Simulation summary

Q: What does r²SCAN give for a Ta substitutional on Hf (3-fold site) in Hf4BiAsP2 (space group #187) (1-in-16 replacement)?
A: The density of states within about 0.4 eV of the Fermi energy is 0.246 states/eV per atom.

Q: What does WC give for Nb6AlSi2C3 (space group #63) (remark: doubtful: the average over energy may be far from the value at the Fermi level itself, and can even change the other way)?
A: The density of states within about 0.4 eV of the Fermi energy is 0.405 states/eV per atom.

Q: What does r2SCAN+SOC give for Nb substituting for Rh in PdRhSe3 (space group R-3) (1 in 6)?
A: The density of states within about 0.4 eV of the Fermi energy is 0.539 states/eV per atom.

Task: estimate the PBEsol result for Ti substituting for Mo in TaMoAs2 (space group P-3m1) (1 in 9).
Answer: density of states within about 0.4 eV of the Fermi energy 0.419 states/eV per atom

Q: What does MS-PBEl give for V5MoFe2 (space group #139)?
A: The density of states within about 0.4 eV of the Fermi energy is 0.634 states/eV per atom.

Task: estimate the PBEsol result for Ag4Cu (space group #139).
Answer: density of states within about 0.4 eV of the Fermi energy 0.256 states/eV per atom

Q: What does HSE06 give for a neutral Cu monovacancy (site 4 of 11) in Cu11Sb3 (space group #6) (supercell size: 28 atoms)?
A: The density of states within about 0.4 eV of the Fermi energy is 0.208 states/eV per atom.

Task: estimate the r2SCAN+SOC result for a Sc substitutional on Zr (13-fold site) in Zr6RuBi2 (space group #157) (1-in-18 replacement).
Answer: density of states within about 0.4 eV of the Fermi energy 0.835 states/eV per atom

Task: estimate the r²SCAN result for CaTiNbIr2 (space group I-4m2).
Answer: density of states within about 0.4 eV of the Fermi energy 0.606 states/eV per atom

Task: estimate the HSE06 result for Sc2Ir6B (space group #225) (remark: doubtful).
Answer: density of states within about 0.4 eV of the Fermi energy 0.303 states/eV per atom

Task: estimate the r2SCAN+SOC result for a Sn substitutional on P in Sc6P2As3Sb (space group #12) (1-in-6 replacement).
Answer: density of states within about 0.4 eV of the Fermi energy 0.198 states/eV per atom

Q: What does mTASK give for Pt substituting for Au in YRhAuAg (space group Pmmm) (1 in 8) (remark: doubtful)?
A: The density of states within about 0.4 eV of the Fermi energy is 0.128 states/eV per atom.